Computed values

Formula; Space group; Case; Functional; Remark; Density of states N(E) averaged over approximately EF ± 0.4 eV [states/eV per atom]
TiAlNb5Ru7; No. 38; +1% axial strain in the [010] direction; DFT (PBE); doubtful: the average over energy may be far from the value at the Fermi level itself, and can even change the other way; 0.753
In6Sb5N; No. 157; -3.6% biaxial (0001) strain at constant perpendicular cell length; rev-vdW-DF2; -; 0.116